Computed values

| compound | symmetry | method | result | measured |
|---|---|---|---|---|
| Zn7Se5Br4 | I-4m2 | r2SCAN+rVV10, averaged at 300 K | avg. mh* 0.87 m_0 | - |
| Hg2RbAsBr2 | No. 115 | r2SCAN+rVV10, averaged at 300 K | avg. mh* 0.41 m_0 | - |
| BiInO3 | R3c | r2SCAN, averaged at 300 K | avg. mh* 2.85 m_0 | - |
| sulvanite-type TaCu3S4 | No. 215 | r2SCAN, averaged at 300 K | avg. mh* 1.02 m_0 | - |
| BaSbO3 | No. 225 | r2SCAN, averaged at 300 K | avg. mh* 0.62 m_0 | - |
| WTl2O4 | No. 164 | r2SCAN+rVV10, averaged at 300 K | avg. mh* 2.26 m_0 | - |
| Rb2O | P-3m1 | r2SCAN, averaged at 300 K | avg. mh* 7.05 m_0 | - |
| ZnGeTeO6 | No. 149 | a calculation of effective masses (r2SCAN on HSE06's structure, without spin-orbit coupling) | avg. mh* 3.97 m_0; DOS effective mass of electrons mde 0.29 m_0; lightest principal electron mass 0.28 m_0; heaviest principal electron mass 0.33 m_0; CB to CB+1 separation ΔE at the CBM k-point 3.90 eV; hole DOS mass 12.74 m_0 | - |
| Y2PbI2 | No. 164 | r2SCAN+rVV10, averaged at 300 K | avg. mh* 0.78 m_0 | - |
| PbGeTeO6 | No. 149 | r2SCAN, averaged at 300 K | avg. mh* 0.70 m_0 | - |
| NaSbS2 | Pc | a calculation of effective masses (r2SCAN on HSE06's structure, without spin-orbit coupling) | avg. mh* 0.86 m_0; DOS effective mass of electrons mde 0.88 m_0; lightest principal electron mass 0.22 m_0; heaviest principal electron mass 2.08 m_0; CB to CB+1 separation ΔE at the CBM k-point 0.19 eV; hole DOS mass 1.21 m_0 | - |
| rock salt TlBr | No. 225 | r2SCAN+rVV10, averaged at 300 K | avg. mh* 0.42 m_0 | TlBr (cubic, Pm-3m): hole mass = 0.7 m_e (polaron) |
| Al2K2Sb2O7 | No. 164 | a calculation of effective masses (r2SCAN on HSE06's structure, without spin-orbit coupling) | avg. mh* 3.39 m_0; DOS effective mass of electrons mde 1.17 m_0; lightest principal electron mass 0.61 m_0; heaviest principal electron mass 1.18 m_0; CB to CB+1 separation ΔE at the CBM k-point 1.62 eV; hole DOS mass 8.04 m_0 | - |
| SrRbSb | No. 62 | a calculation of effective masses (r2SCAN on HSE06+D3's structure, without spin-orbit coupling) | avg. mh* 3.90 m_0; DOS effective mass of electrons mde 0.28 m_0; lightest principal electron mass 0.28 m_0; heaviest principal electron mass 0.35 m_0; CB to CB+1 separation ΔE at the CBM k-point 0.10 eV; hole DOS mass 5.04 m_0 | - |
| Ba2MgTeO6 | Fm-3m | a calculation of effective masses (r2SCAN on HSE06's structure, without spin-orbit coupling) | avg. mh* 2.13 m_0; DOS effective mass of electrons mde 0.38 m_0; lightest principal electron mass 0.38 m_0; heaviest principal electron mass 0.38 m_0; CB to CB+1 separation ΔE at the CBM k-point 2.64 eV; hole DOS mass 7.03 m_0 | - |
| AuLuO2 | No. 194 | r2SCAN, averaged at 300 K | avg. mh* 0.92 m_0 | - |
| SnWO4 | C2/c | r2SCAN, averaged at 300 K | avg. mh* 1.13 m_0 | - |
| ZrMgTl2S4 | No. 15 | r2SCAN, averaged at 300 K | avg. mh* 0.36 m_0 | - |
| 6R-PbI2 | - | r2SCAN+rVV10, averaged at 300 K | avg. mh* 1.045 m_0 | - |
| YSeBr | No. 59 | r2SCAN+rVV10, averaged at 300 K | avg. mh* 0.82 m_0 | - |
| LiSbO3 | No. 52 | r2SCAN, averaged at 300 K | avg. mh* 2.58 m_0 | - |
| beta-CuI | No. 164 | r2SCAN+D4, averaged at 300 K | avg. mh* 2.30 m_0 | CuI (γ, F-43m): hole mass = 1.4 m_e |
| pyrochlore In2Mn2O7 | - | r2SCAN, averaged at 300 K | avg. mh* 3.36 m_0 | - |
| tetragonal BaO2 | - | r2SCAN, averaged at 300 K | avg. mh* 2.94 m_0 | - |
| RhTe6Cl3 | No. 167 | r2SCAN+rVV10, averaged at 300 K | avg. mh* 0.64 m_0 | - |
| GaAsCl | P-3m1 | r2SCAN+rVV10, averaged at 300 K | avg. mh* 0.63 m_0 | - |
| AuCuLu2Se4 | No. 156 | a calculation of effective masses (r2SCAN on HSE06's structure, without spin-orbit coupling) | avg. mh* 0.89 m_0; DOS effective mass of electrons mde 0.194 m_0; lightest principal electron mass 0.205 m_0; heaviest principal electron mass 0.219 m_0; CB to CB+1 separation ΔE at the CBM k-point 0.66 eV; hole DOS mass 2.164 m_0 | - |
| SbSeI | No. 62 | r2SCAN+rVV10, averaged at 300 K | avg. mh* 1.214 m_0 | - |
| LaAsO4 | I41/a | a calculation of effective masses (r2SCAN on HSE06's structure, without spin-orbit coupling) | avg. mh* 6.39 m_0; DOS effective mass of electrons mde 1.42 m_0; lightest principal electron mass 1.24 m_0; heaviest principal electron mass 1.61 m_0; CB to CB+1 separation ΔE at the CBM k-point 0.63 eV; hole DOS mass 11.87 m_0 | - |
| TlK3F4 | No. 221 | a calculation of effective masses (r2SCAN on HSE06's structure, without spin-orbit coupling) | avg. mh* 0.63 m_0; DOS effective mass of electrons mde 2.05 m_0; lightest principal electron mass 0.75 m_0; heaviest principal electron mass 0.75 m_0; CB to CB+1 separation ΔE at the CBM k-point 1.58 eV; hole DOS mass 0.61 m_0 | - |
| MgGeAs2 | I-42d | r2SCAN+rVV10, averaged at 300 K | avg. mh* 0.36 m_0 | - |
| Al4SrO7 | No. 15 | r2SCAN, averaged at 300 K | avg. mh* 2.07 m_0 | - |